| compound | system | functional | remark | result |
|---|---|---|---|---|
| initially bare α-MoO3(010), after adsorbing 0.8 HF per nm² | reaction HF(g) → HF(surface, split or whole), 1.29 nm² cell | HSE06//r2SCAN+rVV10 | not checked against measurements; the slab may be too thin | avg. reaction energy, zero to current coverage -0.06 eV |
| alpha-cristobalite SiO2(101) initially bearing 4.9 × 10¹⁴ F/cm², with one O replaced by 2 F at each of 3.7 × 10¹⁴ sites/cm² | reaction O(surface) + F2(g) → 2 F(surface) + 1/2 O2(g), 1.63 nm² cell | r2SCAN+rVV10 | not checked against measurements | avg. reaction energy, zero to current coverage -3.99 eV |
| initially bare Cu(110), after adsorbing 22.3 F per nm² | reaction F(g) → F(surface), 0.72 nm² cell | RPBE//r2SCAN+rVV10 | r2SCAN+rVV10 missed its lab check; a rebuilt layer, which a real surface needn't reach | avg. reaction energy, zero to current coverage -3.19 eV |
| Br-covered Mo(110) at a coverage of 1.2 Br atoms/nm², starting from the clean surface | reaction HBr(g) → Br(surface) + 1/2 H2(g), 0.84 nm² cell | RPBE//r2SCAN+rVV10 | r2SCAN+rVV10 missed its lab check | avg. reaction energy, zero to current coverage -1.86 eV |
| AlN(0001) having three Al–NH2 and one Al–NH3 per four top-layer Al atoms, with 9.0 Al–NH2 per nm² then converted to Al–Cl | reaction NH2(surface) + 1/2 Cl2(g) → Cl(surface) + 1/2 N2(g) + H2(g), 1.00 nm² cell | rev-vdW-DF2//r2SCAN+rVV10 | not checked against measurements; the polar slab has an unscreened field | avg. reaction energy, zero to current coverage -0.69 eV |
| (100)-(2×1) Si0.5Ge0.5 with a single Cl on each dimer atom, after trading 1.6 Cl per nm² for F | reaction Cl(surface) + HF(g) → F(surface) + HCl(g), 1.23 nm² cell | HSE06//r2SCAN+rVV10 | r2SCAN+rVV10 missed its lab check on metals; one random arrangement of the alloy | avg. reaction energy, zero to current coverage -0.20 eV; average ΔE of reaction over the coverage range from 0.8 per nm² to the present coverage -0.19 eV |
| initially bare RuAl(110), after adsorbing 12.0 I per nm² | reaction 1/2 I2(g) → I(surface), 1.00 nm² cell | RPBE//r2SCAN+rVV10 | r2SCAN+rVV10 missed its lab check; a rebuilt layer, which a real surface needn't reach; r2SCAN+rVV10's magnetism here may be an artefact | avg. reaction energy, zero to current coverage -0.66 eV; average ΔE of reaction over the coverage range from 8.0 per nm² to the present coverage 0.02 eV |
| (111)-oriented bixbyite-phase Y2O3 with HF adsorbed on its previously bare surface at an areal density of 9.3 nm⁻² | reaction HF(g) → HF(surface, split or whole), 1.94 nm² cell | rev-vdW-DF2//r2SCAN+rVV10 | not checked against measurements; a rebuilt layer, which a real surface needn't reach | avg. reaction energy, zero to current coverage -1.87 eV; average ΔE of reaction over the coverage range from 6.2 per nm² to the present coverage -1.31 eV |
| rearranged hexagonal La2O3(0001) surface, hydroxylated with OH groups, with 2.5 Br/nm² substituted one-for-one for OH | reaction OH(surface) + HBr(g) → Br(surface) + H2O(g), 1.20 nm² cell | rev-vdW-DF2//r2SCAN+rVV10 | not checked against measurements; a rebuilt layer, which a real surface needn't reach | avg. reaction energy, zero to current coverage -1.13 eV; average ΔE of reaction over the coverage range from 0.8 per nm² to the present coverage -0.95 eV |
| originally adsorbate-free Ge(100) with buckled dimer rows in p(2×2) order, with 1.6 O nm⁻² added by adsorption | reaction 1/2 O2(g) → O(surface), 1.28 nm² cell | HSE06//r2SCAN+rVV10 | r2SCAN+rVV10 missed its lab check on metals; a rebuilt layer, which a real surface needn't reach | avg. reaction energy, zero to current coverage -2.36 eV; average ΔE of reaction over the coverage range from 0.8 per nm² to the present coverage -2.45 eV |
| initially bare NiAl(110), after adsorbing 1.1 O per nm² | reaction 1/2 O2(g) → O(surface), 0.92 nm² cell | rev-vdW-DF2//r2SCAN+rVV10 | r2SCAN+rVV10 missed its lab check | avg. reaction energy, zero to current coverage -3.18 eV |
| S-covered Ni(111) at a coverage of 19.2 S atoms/nm², starting from the clean surface | reaction S(g) → S(surface), 0.62 nm² cell | rev-vdW-DF2//r2SCAN+rVV10 | r2SCAN+rVV10 missed its lab check; a rebuilt layer, which a real surface needn't reach; its electronic state is in doubt | avg. reaction energy, zero to current coverage -4.34 eV |
| initially clean anatase TiO2(101) after adsorption of 3.4 HBr/nm² | reaction HBr(g) → HBr(surface, split or whole), 1.16 nm² cell | RPBE//r2SCAN+rVV10 | not checked against measurements | avg. reaction energy, zero to current coverage -0.48 eV; average ΔE of reaction over the coverage range from 2.6 per nm² to the present coverage -0.50 eV |
| rearranged configuration of a-Si3N4 with surface NH2 and NH after Cl-for-NH2 substitution at 0.9 nm⁻² | reaction NH2(surface) + 1/2 Cl2(g) → Cl(surface) + 1/2 N2(g) + H2(g), 1.16 nm² cell | r2SCAN+rVV10 | not checked against measurements; its edge-sharing tetrahedra may be unusually reactive; one patch of a glass that a learned potential made | avg. reaction energy, zero to current coverage -0.54 eV |
| hydroxylated bixbyite In2O3(111), with 3.4 bridging OH per nm², after replacing 1.1 OH per nm² by Br | reaction OH(surface) + 1/2 Br2(g) → Br(surface) + 1/2 O2(g) + 1/2 H2(g), 1.78 nm² cell | r2SCAN+rVV10 | not checked against measurements | avg. reaction energy, zero to current coverage 0.69 eV |
| (2×1)-reconstructed Si(100) with one Cl on every dimer atom after Cl→F exchange of 5.1 per nm² | reaction Cl(surface) + 1/2 F2(g) → F(surface) + 1/2 Cl2(g), 1.18 nm² cell | HSE06//r2SCAN+rVV10 | r2SCAN+rVV10 missed its lab check on metals | avg. reaction energy, zero to current coverage -2.12 eV |
| Cl/GaAs(110) with 1.5 Cl atoms nm⁻² adsorbed on the originally clean surface | reaction HCl(g) → Cl(surface) + 1/2 H2(g), 1.35 nm² cell | rev-vdW-DF2//r2SCAN+rVV10 | r2SCAN+rVV10 missed its lab check on metals | avg. reaction energy, zero to current coverage -0.69 eV |
| initially bare amorphous InGaZnO4, after replacing 0.9 O per nm² by 2 Cl each | reaction O(surface) + 2 HCl(g) → 2 Cl(surface) + H2O(g), 1.16 nm² cell | RPBE//r2SCAN+rVV10 | not checked against measurements; one patch of a glass that a learned potential made | avg. reaction energy, zero to current coverage -2.26 eV |
| O-covered Al(110) at a coverage of 13.3 O atoms/nm², starting from the clean surface | reaction 1/2 O2(g) → O(surface), 0.90 nm² cell | r2SCAN+rVV10 | this method missed its lab check; a rebuilt layer, which a real surface needn't reach | avg. reaction energy, zero to current coverage -4.93 eV; average ΔE of reaction over the coverage range from 8.9 per nm² to the present coverage -5.17 eV |
| monoclinic ZrO2 with 1.5 S-for-O substitutions per nm² on its originally clean (-111) facet | reaction O(surface) + 1/2 S2(g) → S(surface) + 1/2 O2(g), 1.33 nm² cell | rev-vdW-DF2//r2SCAN+rVV10 | not checked against measurements | avg. reaction energy, zero to current coverage 1.37 eV |
| Cl-covered Ru(0001) at a coverage of 7.9 Cl atoms/nm², starting from the clean surface | reaction HCl(g) → Cl(surface) + 1/2 H2(g), 0.76 nm² cell | rev-vdW-DF2//r2SCAN+rVV10 | r2SCAN+rVV10 missed its lab check | avg. reaction energy, zero to current coverage -1.37 eV |
| Cl-covered Pt(110) at a coverage of 2.3 Cl atoms/nm², starting from the clean surface | reaction Cl(g) → Cl(surface), 0.87 nm² cell | RPBE//r2SCAN+rVV10 | r2SCAN+rVV10 missed its lab check; its electronic state is in doubt; r2SCAN+rVV10's magnetism here may be an artefact | avg. reaction energy, zero to current coverage -2.88 eV |
| S-covered Ir(111) at a coverage of 7.9 S atoms/nm², starting from the clean surface | reaction 1/2 S2(g) → S(surface), 0.76 nm² cell | RPBE//r2SCAN+rVV10 | r2SCAN+rVV10 missed its lab check | avg. reaction energy, zero to current coverage -1.82 eV; average ΔE of reaction over the coverage range from 5.2 per nm² to the present coverage -0.57 eV |
| fluorinated α-Al2O3(0001), with 15.3 bridging F per nm², after replacing 2.2 O per nm² by 2 F each | reaction O(surface) + 2 HF(g) → 2 F(surface) + H2O(g), 1.37 nm² cell | rev-vdW-DF2//r2SCAN+rVV10 | not checked against measurements; a rebuilt layer, which a real surface needn't reach | avg. reaction energy, zero to current coverage -0.55 eV; average ΔE of reaction over the coverage range from 1.5 per nm² to the present coverage -1.40 eV |
| H-covered Pd(111) at a coverage of 11.4 H atoms/nm², starting from the clean surface | reaction 1/2 H2(g) → H(surface), 0.79 nm² cell | r2SCAN+rVV10 | this method missed its lab check; r2SCAN+rVV10's magnetism here may be an artefact | avg. reaction energy, zero to current coverage -0.59 eV; average ΔE of reaction over the coverage range from 7.6 per nm² to the present coverage -0.55 eV |
| F-covered diamond(100) at 4.0 F atoms/nm², starting from the clean (2×1) symmetric-dimer surface | reaction HF(g) → F(surface) + 1/2 H2(g), 1.01 nm² cell | rev-vdW-DF2//r2SCAN+rVV10 | r2SCAN+rVV10 missed its lab check on metals; r2SCAN+rVV10's magnetism here may be an artefact | avg. reaction energy, zero to current coverage -1.06 eV |
| rearranged form of bare β-Ga2O3(010), after replacing 7.3 O per nm² by S | reaction O(surface) + 1/2 S2(g) → S(surface) + 1/2 O2(g), 1.37 nm² cell | r2SCAN+rVV10 | not checked against measurements; a rebuilt layer, which a real surface needn't reach | avg. reaction energy, zero to current coverage 0.88 eV |
| rearranged form of bare monoclinic HfO2(001), after replacing 8.5 O per nm² by S | reaction O(surface) + 1/2 S2(g) → S(surface) + 1/2 O2(g), 1.05 nm² cell | HSE06//r2SCAN+rVV10 | not checked against measurements; a rebuilt layer, which a real surface needn't reach | avg. reaction energy, zero to current coverage 1.91 eV |
| initially bare MgO(100), after replacing 2.8 O per nm² by 2 Br each | reaction O(surface) + 2 HBr(g) → 2 Br(surface) + H2O(g), 1.41 nm² cell | rev-vdW-DF2//r2SCAN+rVV10 | not checked against measurements; a rebuilt layer, which a real surface needn't reach | avg. reaction energy, zero to current coverage -0.84 eV; average ΔE of reaction over the coverage range from 0.7 per nm² to the present coverage -0.88 eV |
| F/InP(110) with 5.4 F atoms nm⁻² adsorbed on the originally clean surface | reaction 1/2 F2(g) → F(surface), 1.47 nm² cell | r2SCAN+rVV10 | this method missed its lab check on metals; a rebuilt layer, which a real surface needn't reach | avg. reaction energy, zero to current coverage -3.55 eV; average ΔE of reaction over the coverage range from 4.1 per nm² to the present coverage -3.69 eV |
| initially bare CoSi2(111), ending in a Si-Co-Si trilayer, after adsorbing 12.8 F per nm² | reaction F(g) → F(surface), 1.10 nm² cell | RPBE//r2SCAN+rVV10 | not checked against measurements; a rebuilt layer, which a real surface needn't reach | avg. reaction energy, zero to current coverage -4.71 eV |
| (100) face of cubic TaN carrying 20.8 adsorbed chlorine atoms per nm², with no adsorbates beforehand | reaction Cl(g) → Cl(surface), 0.77 nm² cell | r2SCAN+rVV10 | not checked against measurements; a rebuilt layer, which a real surface needn't reach; r2SCAN+rVV10's magnetism here may be an artefact; the slab may be too thin; the starting surface has a lower form | avg. reaction energy, zero to current coverage -3.63 eV |